{"compound": "Mn2NiRhN", "space_group": "P4/mmm", "method": "r2SCAN meta-GGA", "electric field gradient (EFG) Vzz at manganese nuclei [×10²¹ V/m²]": -5.90, "asymmetry parameter of the electric field gradient at Mn": 0.03, "absolute value of eQV_zz/h at the manganese nucleus [MHz]": 47.1, "highest-frequency Mn NQR line [MHz]": 14.1, "electric field gradient (EFG) Vzz at nickel nuclei [×10²¹ V/m²]": 1.61, "asymmetry parameter of the electric field gradient at Ni": 0.00}
{"compound": "RbNaBeI4", "space_group": "P21/m", "method": "r2SCAN+rVV10", "electric field gradient (EFG) Vzz at rubidium nuclei [×10²¹ V/m²]": -1.60, "asymmetry parameter of the electric field gradient at Rb": 0.73, "absolute value of eQV_zz/h at the rubidium nucleus [MHz]": 5.16, "highest-frequency Rb NQR line [MHz]": 2.80, "electric field gradient (EFG) Vzz at sodium nuclei [×10²¹ V/m²]": -0.41, "asymmetry parameter of the electric field gradient at Na": 0.66}
{"compound": "Tb2BiO2", "space_group": "I4/mmm", "method": "r2SCAN meta-GGA", "electric field gradient (EFG) Vzz at bismuth nuclei [×10²¹ V/m²]": -81.9, "asymmetry parameter of the electric field gradient at Bi": 0.00, "absolute value of eQV_zz/h at the bismuth nucleus [MHz]": 836, "highest-frequency Bi NQR line [MHz]": 139, "electric field gradient (EFG) Vzz at oxygen nuclei [×10²¹ V/m²]": 0.99, "asymmetry parameter of the electric field gradient at O": 0.00}
{"compound": "YPt2In", "space_group": "Amm2, no. 38", "method": "r2SCAN meta-GGA", "electric field gradient (EFG) Vzz at yttrium nuclei [×10²¹ V/m²]": -2.54, "asymmetry parameter of the electric field gradient at Y": 0.29, "electric field gradient (EFG) Vzz at indium nuclei [×10²¹ V/m²]": -6.78, "asymmetry parameter of the electric field gradient at In": 0.95, "absolute value of eQV_zz/h at the indium nucleus [MHz]": 127, "highest-frequency In NQR line [MHz]": 19.5}
{"compound": "Ca2CrF6", "space_group": "P4_2/mnm, no. 136", "method": "r2SCAN+U", "electric field gradient (EFG) Vzz at calcium nuclei [×10²¹ V/m²]": 3.09, "asymmetry parameter of the electric field gradient at Ca": 0.51, "absolute value of eQV_zz/h at the calcium nucleus [MHz]": 3.05, "highest-frequency Ca NQR line [MHz]": 0.636, "electric field gradient (EFG) Vzz at chromium nuclei [×10²¹ V/m²]": 10.7, "asymmetry parameter of the electric field gradient at Cr": 0.21}
{"compound": "La2Ga2Ge", "space_group": "C2/m, no. 12", "method": "r2SCAN meta-GGA", "electric field gradient (EFG) Vzz at germanium nuclei [×10²¹ V/m²]": -8.33, "asymmetry parameter of the electric field gradient at Ge": 0.14, "absolute value of eQV_zz/h at the germanium nucleus [MHz]": 39.5, "highest-frequency Ge NQR line [MHz]": 6.57}
{"compound": "C2H10N2O6P2Zn2", "space_group": "P2_1/c, no. 14", "method": "r2SCAN+rVV10", "electric field gradient (EFG) Vzz at nitrogen nuclei [×10²¹ V/m²]": -5.21, "asymmetry parameter of the electric field gradient at N": 0.62, "absolute value of eQV_zz/h at the nitrogen nucleus [MHz]": 2.57, "highest-frequency N NQR line [MHz]": 2.33, "electric field gradient (EFG) Vzz at zinc nuclei [×10²¹ V/m²]": -2.58, "asymmetry parameter of the electric field gradient at Zn": 0.24}
{"compound": "Cs2K(CO3)2", "space_group": "C2/m", "method": "r2SCAN meta-GGA", "electric field gradient (EFG) Vzz at cesium nuclei [×10²¹ V/m²]": 9.87, "asymmetry parameter of the electric field gradient at Cs": 0.01, "absolute value of eQV_zz/h at the cesium nucleus [MHz]": 0.819, "highest-frequency Cs NQR line [MHz]": 0.175, "electric field gradient (EFG) Vzz at potassium nuclei [×10²¹ V/m²]": 1.76, "asymmetry parameter of the electric field gradient at K": 0.15}